First-principles data

r2SCAN on r2SCAN+rVV10 geometries run on bare (001) surface of C54-TiSi2, Cl atom (bonded to Ti of the surface) of reacted ClF3 (split into Cl (on Ti) and 3 × F (on Ti)), coverage 0.64 per nm² (remark: the thin slab distorts; the surface is metastable, as it has a lower form; other products may be lower) finished: ground-state Bader charge of Cl = -0.61 e, Bader charge of Cl with the core hole (hole charge included) = 0.00 e, increase in the adsorbate's Bader electron population with the core hole (an overestimate of the charge transfer) = 0.43
r2SCAN on r2SCAN+rVV10 geometries run on chlorinated rutile TiO2(110), with 2.6 terminal Cl and 2.6 bridging Cl per nm², surface Cl atom (bonded to 2 Ti; 0.6 Å below the surface's top heavy atom; one of 3 alike) finished: ground-state Bader charge of Cl = -0.59 e, Bader charge of Cl with the core hole (hole charge included) = 0.06 e
r2SCAN on r2SCAN+rVV10 geometries run on bare W(110) surface, Cl atom (bonded to Mo) of intact adsorbed MoCl5, coverage 0.88 per nm² (remark: may be in another magnetic state; at best metastable, as a reacted form is lower; a charge-transfer final state, so the main line may lie higher) finished: Bader charge of Cl with the core hole (hole charge included) = 0.01 e, increase in the adsorbate's Bader electron population with the core hole (an overestimate of the charge transfer) = 0.86
r2SCAN on r2SCAN+rVV10 geometries run on GaN(0001), with OH on three in four of the top Ga atoms and H2O on the rest, Cl atom (in Cl3Hf; bonded to Hf; accepting an H bond from O; one of 3 alike) of the adsorbed product of the step O-H* + HfCl4 → O-HfCl3* + HCl, coverage 0.95 per nm² (remark: the slab has an unscreened polarization field; the surface is metastable, as it has a lower form; the product may have lower forms) finished: ground-state Bader charge of Cl = -0.65 e, Bader charge of Cl with the core hole (hole charge included) = 0.07 e, increase in the adsorbate's Bader electron population with the core hole (an overestimate of the charge transfer) = 0.18, max–min spread in initial-state Cl 2p3/2 chemical shifts among like atoms = 0.14 eV
r2SCAN on r2SCAN+rVV10 geometries run on bare Cu(100) surface, Cl atom (bonded to 4 Cu of the surface) of reacted MoO2Cl2 (split into ClMoO2 (on Cu) and Cl (on Cu)), coverage 0.99 per nm² (remark: other products may be lower) finished: ground-state Bader charge of Cl = -0.55 e, Bader charge of Cl with the core hole (hole charge included) = -0.04 e, increase in the adsorbate's Bader electron population with the core hole (an overestimate of the charge transfer) = 0.57
r2SCAN on r2SCAN+rVV10 geometries run on clean m-ZrO2(-111), Cl atom (in Cl3Hf; bonded to Hf, and to Zr of the surface; Cl-Hf 2.52 Å, Cl-surface Zr 2.73 Å) of the adsorbed product of the step HfCl4 → HfCl3* + Cl*, coverage 0.75 per nm² (remark: the product may have lower forms) finished: ground-state Bader charge of Cl = -0.68 e, Bader charge of Cl with the core hole (hole charge included) = 0.04 e, increase in the adsorbate's Bader electron population with the core hole (an overestimate of the charge transfer) = 0.24
r2SCAN on r2SCAN+rVV10 geometries run on bare Rh(111) surface, Cl atom (bonded to Si; one of 2 alike) of intact adsorbed Si2Cl6, coverage 1.01 per nm² (remark: at best metastable, as a reacted form is lower) finished: ground-state Bader charge of Cl = -0.72 e
r2SCAN on r2SCAN+rVV10 geometries run on Si(100)-2×1 surface saturated with H–Si–Si–OH dimers, all oriented the same way within a row, Cl atom (in BCl2; bonded to B; one of 2 alike) of reacted BCl3 (split into BCl2HO (with OH from the slab, with no bond to the surface) and Cl (on Si)), coverage 0.85 per nm² (remark: other products may be lower) finished: ground-state Bader charge of Cl = -0.72 e, Bader charge of Cl with the core hole (hole charge included) = 0.06 e, increase in the adsorbate's Bader electron population with the core hole (an overestimate of the charge transfer) = 0.14
r2SCAN on r2SCAN+rVV10 geometries run on AlN(10-10), with one OH on each top Al and one H on each top N, Cl atom (in ClMoO2; bonded to Mo) of the adsorbed product of the step O-H* + MoO2Cl2 → O-MoO2Cl* + HCl, coverage 1.08 per nm² (remark: the surface is metastable, as it has a lower form; the product may have lower forms) finished: ground-state Bader charge of Cl = -0.53 e, Bader charge of Cl with the core hole (hole charge included) = 0.12 e, increase in the adsorbate's Bader electron population with the core hole (an overestimate of the charge transfer) = 0.21
r2SCAN on r2SCAN+rVV10 geometries run on bare GaAs(110), Cl atom (bonded to Mo; one of 2 alike) of intact adsorbed MoO2Cl2, coverage 0.74 per nm² (remark: less sure, as electrons probably drifted into a level that the hole pulls down) finished: Bader charge of Cl with the core hole (hole charge included) = 0.07 e, increase in the adsorbate's Bader electron population with the core hole (an overestimate of the charge transfer) = 0.41
r2SCAN on r2SCAN+rVV10 geometries run on SiO2 (amorphous, 4.1 surface OH per nm²), Cl atom (bonded to Si; accepting an H bond from O; one of 2 alike) of intact adsorbed SiCl2, coverage 0.69 per nm² (remark: one small patch, and a learned potential made the glass; the surface is metastable, as it has a lower form; at best metastable, as a reacted form is lower) finished: ground-state Bader charge of Cl = -0.75 e, Bader charge of Cl with the core hole (hole charge included) = 0.01 e, increase in the adsorbate's Bader electron population with the core hole (an overestimate of the charge transfer) = 0.11, max–min spread in initial-state Cl 2p3/2 chemical shifts among like atoms = 0.05 eV
r2SCAN on r2SCAN+rVV10 geometries run on bare Ru(0001) surface, Cl atom (bonded to Si; one of 4 alike) of intact adsorbed Si2Cl6, coverage 0.99 per nm² (remark: at best metastable, as a reacted form is lower; a charge-transfer final state, so the main line may lie higher) finished: Bader charge of Cl with the core hole (hole charge included) = -0.09 e, increase in the adsorbate's Bader electron population with the core hole (an overestimate of the charge transfer) = 0.79